DFT results

TiNbSnC (#186) / DFT-r2SCAN / bulk modulus: 160 GPa
ZrPdAuAl (#186) / DFT-r2SCAN / bulk modulus: 156 GPa
CuCoF<sub>5</sub> (#15) / r²SCAN+U / bulk modulus: 36 GPa
YAu<sub>2</sub>Al<sub>2</sub> (#129) / DFT-r2SCAN / bulk modulus: 113 GPa